Compound; Space group; System; Theory; Remark; ¹⁷O quadrupolar coupling constant CQ [MHz]; Voronoi atomic spin population ρ [electrons]
α-quartz silicon dioxide; -; (Al_Si–Cu_i) defect complex, charge -1, spin 1/2, about C2 symmetry, nucleus: O with 2 Si at 1.62 Å, 4.59 Å from the atom with the most spin, mean of 2 alike; r2SCAN on HSE06 geometries; this charge is never the stable one; -4.76; 0.008
rutile (titania); -; V_Ti, charge -1, spin 1/2, about C1 symmetry, nucleus: O with 1 O at 1.30 Å and 1 Ti at 2.24 Å, part of the defect and with the most spin; r2SCAN on HSE06 geometries; "this charge is never the stable one; the state is in doubt"; 15.3; 0.537
alpha-Al2O3; R-3c; La on Al's site, charge +1, spin 1/2, about C1 symmetry, nucleus: O with 4 Al at 1.86 to 1.98 Å, 2.59 Å from the atom with the most spin; r2SCAN on HSE06 geometries; -; 2.02; 0.031
β-gallium(III) oxide; C2/m; As_O, charge 0, spin 1/2, on the O site with 3 Ga at a mean 1.91 Å, about Cs symmetry, nucleus: O with 4 Ga at 1.84 to 2.19 Å, 2.94 Å from the atom with the most spin; r2SCAN on HSE06 geometries; this charge is never the stable one; -2.24; 0.029